{"formula": "K₂GaH₅", "sg": "P4/mmm, #123", "xc": "PET-MAD-S 1.6+D3(BJ) (machine-learned potential)", "K0 [GPa]": 19}